Simulation summary

Within B3LYP-D4/C-PCM with no outer waters, aqueous [Hg(C2H3O2)(OH)(H2O)2] (distorted seesaw, singlet, ligand bound by 1 carboxyl O; ligand, in any protonation state: acetate) is found to have a largest harmonic wavenumber of 3845 cm-1.
Within B3LYP-D4/C-PCM with no outer waters, WF(OH)₅²⁻ (aq) (octahedral, triplet) is found to have a largest harmonic wavenumber of 3789 cm-1.
Within B3LYP-D4/C-PCM with no outer waters, aqueous-phase [Ge(C₄H₄O₆)(H₂O)] (distorted trigonal pyramidal, singlet, ligand bound by 1 alcohol O and 1 carboxyl O, protonated at alcohol O and carboxyl O; ligand, in any protonation state: L-tartrate) is found to have a largest harmonic wavenumber of 3788 cm-1.
aqueous [Hf(C4H4O4)(OH)2(H2O)2] (octahedral, singlet, ligand bound by 2 carboxyl O; ligand, in any protonation state: succinate) was studied in B3LYP-D4/C-PCM with no outer waters, where its largest harmonic wavenumber equals 3870 cm-1.